DFT results

barium copper silicide BaCu2Si [Pmmn, No. 59], (100) slab, 12.5 Å thick
functional: rev-vdW-DF2
remark: doubtful
density of states within about 0.2 eV of the Fermi level: 0.411 states/eV per atom

Ir-Pd compound Ir5Pd [P-3m1, No. 164]
functional: BLYP
density of states within about 0.2 eV of the Fermi level: 1.032 states/eV per atom

Ti4WCo3 [P4/mmm], (110) surface, 6.4 Å film
functional: r²SCAN+rVV10
density of states within about 0.2 eV of the Fermi level: 0.950 states/eV per atom

Ba-Ir-Sn compound BaIr2Sn2 [P4/nmm, No. 129], (100) slab, 4.5 Å thick
functional: GGA-PBEsol
density of states within about 0.2 eV of the Fermi level: 0.557 states/eV per atom

HfAu2Zn [Fm-3m]
functional: r²SCAN
density of states within about 0.2 eV of the Fermi level: 0.395 states/eV per atom
mean Fermi velocity: 7.622 10⁵ m/s

zirconium cobalt germanide Zr2CoGe2 [C2/m, No. 12], (010) slab, 7.9 Å thick
functional: HSE06
density of states within about 0.2 eV of the Fermi level: 0.520 states/eV per atom

SrMg2PtSi [I4mm], (100) surface, 8.8 Å film
functional: HSE06
density of states within about 0.2 eV of the Fermi level: 0.307 states/eV per atom

RhPd8 [I4/mmm]
functional: HSEsol
density of states within about 0.2 eV of the Fermi level: 1.286 states/eV per atom

WSi2C3 (100) [Imm2, No. 44], 4.6 Å thick
functional: optB88-vdW
density of states within about 0.2 eV of the Fermi level: 0.200 states/eV per atom

Ba-Sr-Pd compound BaSr3Pd [I4mm, No. 107], (100) slab, 9.1 Å thick
functional: r²SCAN
density of states within about 0.2 eV of the Fermi level: 0.696 states/eV per atom

Mg-Ru-Ni-Ga compound MgRuNiGa [F-43m, No. 216], (110) slab, 8.4 Å thick
functional: GGA-PBEsol
remark: doubtful
density of states within about 0.2 eV of the Fermi level: 0.803 states/eV per atom

iron cobalt silicide Fe8Co2Si [C2/m, No. 12], (100) slab, 13.7 Å thick
functional: HSEsol
density of states within about 0.2 eV of the Fermi level: 0.272 states/eV per atom
spin polarisation near the Fermi level: -14.36 %
largest spin moment on one atom: 3.231 μB